Computed values

Within HSE06, Si₄O₅N₂/Si(001) interface with a nearby oxygen vacancy (3.4 Å from interface 2 in a-Si₄O₅N₂, coordinated by 2 Si) (remark: one site in one model; one charge is only metastable; this method missed its lab check) is found to have a Fermi level above the amorphous Si₄O₅N₂ VBM at which charge states +1 and 0 have equal formation energy of 1.13 eV and a conduction band minimum of amorphous Si₄O₅N₂ minus the (+1/0) charge transition level of 4.87 eV.